First-principles data

[r2SCAN, from the Fermi surface] ε-titanium monoxide: average plasma frequency = 1.92 eV
[r2SCAN, from the Fermi surface] ZrNi4P2 (No. 136): average plasma frequency = 3.34 eV
[r2SCAN, from the Fermi surface] YMn2PN (No. 63): average plasma frequency = 2.20 eV
[r2SCAN+rVV10, from the Fermi surface] Li4Mg2Al5H5 (No. 166): average plasma frequency = 4.96 eV
[r2SCAN+rVV10, from the Fermi surface] Ta2BCl2 (No. 164): average plasma frequency = 4.25 eV
[PBEsol, from the Fermi surface] BaMgGa (No. 129): average plasma frequency = 3.03 eV
[PBE, from the Fermi surface] MgIrGa2 (No. 136): average plasma frequency = 2.15 eV
[r2SCAN+rVV10, from the Fermi surface] Sr2InN (No. 63): average plasma frequency = 2.51 eV
[r2SCAN, from the Fermi surface] NaTc3O9 (No. 164): average plasma frequency = 5.31 eV
[r2SCAN+rVV10, from the Fermi surface] ScRh3B2 (No. 191): average plasma frequency = 3.96 eV
[r2SCAN, from the Fermi surface] ThIr2Si2 (P4/nmm): average plasma frequency = 3.52 eV
[PBE, from the Fermi surface] ScPtSi (No. 62): average plasma frequency = 3.66 eV
[r2SCAN, from the Fermi surface] FeNiSb2 (No. 164): average plasma frequency = 4.58 eV
[r2SCAN+rVV10, from the Fermi surface] Ti2Ga3 (No. 83): average plasma frequency = 3.61 eV
[r2SCAN+rVV10, from the Fermi surface] Ba3ReN3 (No. 176): average plasma frequency = 1.38 eV
[r2SCAN+rVV10, from the Fermi surface] La2Al2I (No. 194): average plasma frequency = 2.92 eV